| Formula | Space group | Method | Volume [Å³ per atom] |
|---|---|---|---|
| CsIBr2 | Pnma | r²SCAN+rVV10 | 39.5 |
| KScOsO6 | F-43m | r²SCAN | 13.6 |
| Ca3BeTiN4 | Pnna | GGA-PBEsol | 13.2 |
| CsCl-type ThBi | - | r²SCAN | 30.9 |
| Li2PtP | R3m | r²SCAN | 14.7 |
| NbTeI | Cm | r²SCAN+rVV10 | 29.6 |
| SiOTe | Cmc21 | r²SCAN+rVV10 | 24.0 |
| LiPb3BiO5 | Cm | HSE06 | 20.4 |